DFT results

Sc3S4 in C2/m, -1.5% biaxial strain in the (010) plane | PBEsol | electronic DOS in a window of about ±0.2 eV centered on the Fermi energy 0.274 states/eV per atom | strain energy 4.565 meV/atom | half-trace of the in-plane stress tensor (compression negative) -2.444 GPa